Calculated properties

Hf3P4Ti in #156, under 2.5 GPa pressure by BLYP => volume 18.0 Å³/atom
Ta4Nb2C5N in Cm by HSE06 hybrid DFT => density of states within about 0.4 eV of the Fermi level 0.535 states/eV per atom, energy of mixing from Ta2NbN3 and Ta2NbC3 in the Amm2 structure -1.626 meV/atom
Ba6S2Se3Te in #12, under biaxial strain of -2% in the (001) plane by r2SCAN meta-GGA => lowest optical phonon at the zone centre (negative if imaginary) 49.81 cm⁻¹, mean electronic relative permittivity 4.828, long-wavelength refractive index (mean over directions) 2.197
BLiO4Sn in #82 by DFT (PBEsol) => electron effective mass 0.54 m_e
NbSi in Cmcm by DFT (PBEsol) => volume 15.1 Å³/atom
CdS3Zn2 in #9, under 2 GPa pressure by DFT (PBEsol) => static dielectric constant 9.1
Cu5Ga in #65, +2% biaxial (001) strain at constant perpendicular cell length by HSE06 hybrid DFT => calculated band gap 0.00 eV
MgSeTe4Zn4 in #44 by DFT (PBEsol) (remark: without LO-TO splitting) => highest zone-center phonon 302 cm-1
CdHg2Se6Zn3 in #1 by r2SCAN+SOC (remark: doubtful: it includes the strain energy of another functional's geometry) => formation energy -0.63 eV/atom
AsGa4P2Sb in #156, under uniaxial strain of +2% in the [1-100] direction by DFT (PBEsol) (remark: without LO-TO splitting) => highest zone-center phonon 357 cm-1
Cd6SSe4Te in #8 by r2SCAN meta-GGA => formation energy -0.73 eV/atom
Ba2BiCs2Sb in #115 by PBE0 => calculated band gap 1.78 eV
Ti3Si4C7 in R3m, +2% biaxial strain in the (10-10) plane by r2SCAN+D3(BJ) => energy relative to the unstrained cell 12.21 meV/atom, mean in-plane stress, positive in tension 8.383 GPa
AuCuMgSn in #216 by BEEF-vdW (remark: doubtful: the cell is unstable against strain in DFT) => elastic constant C11 56.98 GPa, elastic constant C12 71.82 GPa, elastic constant C44 5.13 GPa
As2BaMgSr in #36 by r2SCAN meta-GGA => static dielectric constant 15.2
Nb2Pt in #140 by HSE06 hybrid DFT => volume 17.5 Å³/atom
GeNiZr in #189 by DFT (PBEsol) => volume 15.2 Å³/atom
MnNiTaTi in #216, under biaxial strain of -1% in the (001) plane by r2SCAN meta-GGA => density of states within about 0.2 eV of the Fermi level 1.092 states/eV per atom, mean Fermi velocity 2.850 10⁵ m/s, energy relative to the unstrained cell 2.200 meV/atom, mean in-plane stress, positive in tension -2.534 GPa
NbSi6TaZr in #3 by BLYP => volume 16.2 Å³/atom
Hg2STe in #115 by DFT (PBEsol) => lowest optical phonon at the zone centre (negative if imaginary) 19.28 cm⁻¹
Au3Sr in #166, same cell size and shape as SrZn3 by DFT (PBEsol) => calculated band gap 0.00 eV
A15 AuTa3, under biaxial strain of -1% in the (001) plane by MACE-MPA-0 (machine-learned potential) (remark: without LO-TO splitting) => highest zone-center phonon 93 cm-1
BaRaCaSO6 in F-43m by DFT (PBEsol) => lowest optical phonon at the zone centre (negative if imaginary) 116.1 cm⁻¹, mean electronic relative permittivity 4.246, long-wavelength refractive index (mean over directions) 2.061, birefringence (extraordinary less ordinary index) 0.000
AgInZn in #216 by SG4 (remark: without LO-TO splitting) => highest zone-center phonon 158 cm-1